Task: estimate the ωB97M-V/C-PCM//B3LYP-D4 result for aqueous-phase scission of the tungsten–oxygen bond in WO2(OH)-OWO2OH (a molecular model for WO3) by the HF2⁻ ion (with 2 extra explicit water molecules and 1 M etchant, route where the new group first attaches to the metal) (remark: this method missed its lab check; rough, as its top isn't a saddle; the metal has fewer neighbors than in many solids, so may react far more easily than its film; the metal may hold too few waters; ωB97M-V's barriers on metals are below measured ones; forms with a further bridge, which can be much lower, were left out).
Answer: Gibbs energy barrier at 25 °C (largest rise from the reactants or any minimum reached first) 39.7 kJ/mol and log10 of the Eyring rate per bond in s⁻¹ (25 °C, 1 mol/L of etchant) 5.8

Task: estimate the LC-ωPBE-D3(BJ)/SMD//B3LYP-D4 result for Si nitride Si-N bond cleavage by HF2⁻ (Si(NH2)2(OH)-NHSiH3 cluster, aqueous phase) (6 added explicit waters, c(etchant) = 1 mol/L, along the associative path) (remark: this method missed its lab check).
Answer: Gibbs energy of the product complex relative to the separated reactants (25 °C) -62.7 kJ/mol

Q: What does HISS give for substitutional F on the O site in amorphous Ga-Zn-O (Ga:Zn = 1:1) (O site, d(Ga–O) = 1.83, 1.88 Å and d(Zn–O) = 1.99 Å in the defect-free cell) (remark: a learned potential made the glass; not checked against measurements; one site in one model)?
A: The Fermi level, counted upwards from the conduction band minimum, at which the ion takes two electrons and parts into a neutral O vacancy and a distant ion (charge +1) is -0.03 eV.

Task: estimate the DD-RSH-CAM result for F on the As site in cubic Al4Sb3As (space group P-43m, No. 215) (alloy with an ordered atomic arrangement) (remark: a further charge may be stable).
Answer: highest stable charge 2 e